Computed values

When Tl2Se (phase not stated) is measured, the density is 9.05 g/cm³ (298 K). When trigonal Tl2Se (thallous selenide) (space group P31m) is calculated with HSE06+D3, the calculated lowest direct bandgap is 1.35 eV and the ρ is 9.11 g/cm^3.

We ran r²SCAN on CuMgOF2 (space group P2/m) and found that its calculated lowest direct bandgap is 0.33 eV.

When triclinic B46C13 (space group P1) is calculated with HSE, the calculated lowest direct bandgap is 3.90 eV.

We ran HSE on monoclinic Ag5H2F12 (space group P21/c) and found that its calculated lowest direct bandgap is 2.57 eV.

When monoclinic sodium gallium sulfide (Na4Ga2S5) (space group P21/c) is calculated with HSE, the calculated lowest direct bandgap is 3.65 eV, the calculated band gap including spin-orbit coupling is 3.64 eV, the ρ is 2.65 g/cm^3 and the formation energy with respect to competing phases is -7 meV atom⁻¹.

We ran HSE on Cs2Mn6GeS5 (space group Fmm2) and found that its calculated lowest direct bandgap is 2.01 eV, its ρ is 3.37 g/cm^3 and its formation energy with respect to competing phases is 93 meV atom⁻¹.

We ran r²SCAN on triclinic indium tungsten oxide (In2WO3) (space group P-1) and found that its calculated lowest direct bandgap is 0.41 eV.

We ran HSE on KLiNb2O4 (space group P-3m1) and found that its calculated lowest direct bandgap is 2.34 eV and its calculated band gap including spin-orbit coupling is 2.28 eV.

We ran HSE on rhombohedral SrGa2As2O7 (space group R32) and found that its calculated lowest direct bandgap is 5.52 eV.

In experiments on BaMoO4 (I41/a), the optical gap is 4.5 eV (scheelite, powder, ball-milled 5 h at 500 rpm, crystallite size 24 nm, UV-Vis absorption). We ran HSE on scheelite-type BaMoO4 (space group I41/a) and found that its calculated lowest direct bandgap is 5.59 eV.

We ran HSE on tetragonal ordered MgTe0.5Se0.5 (space group P-4m2) and found that its calculated lowest direct bandgap is 2.84 eV.

We ran HSE on Gd2RuO5 (space group Pnma) and found that its calculated lowest direct bandgap is 2.06 eV.